MgBiO3 [R3] by PBEsol → average volume per atom 12.6 Å³/atom
TiPdGeSi [Pmn2_1] by PET-MAD-S 1.6 (machine-learned potential) → average volume per atom 16.0 Å³/atom
B5PAsSb3 [R3m], +1.5% biaxial strain parallel to (10-10) by HSE06 → average volume per atom 16.1 Å³/atom
BaAu2Zn2 [I4/mmm] by HSE12s → average volume per atom 23.5 Å³/atom
ordered PbSe0.25Te0.75 [P4/mmm], +1.5% biaxial strain parallel to (110) by PBEsol → average volume per atom 33.2 Å³/atom
Sn2Ge9Si [P3m1] by r2SCAN → average volume per atom 24.6 Å³/atom
CaMgAu2Ga [F222] by PBEsol → average volume per atom 20.7 Å³/atom
Ti3Co2Ag [P4/mmm] by PBEsol → average volume per atom 14.0 Å³/atom